DFT results

CsYHg4 [P6/mmm]
functional: phonons alone in r2SCAN, at 300 K
electron MFP at 300 K from r²SCAN: 4.1 nm

NiPtInSb [P3m1]
functional: phonons alone in r2SCAN, at 300 K
electron MFP at 300 K from r²SCAN: 11.2 nm

Sr2As [R-3m]
functional: phonons alone in r2SCAN, at 300 K
electron MFP at 300 K from r²SCAN: 8.2 nm

MgZrRh2 [Fm-3m]
functional: phonons alone in r2SCAN, at 300 K
electron MFP at 300 K from r²SCAN: 27.0 nm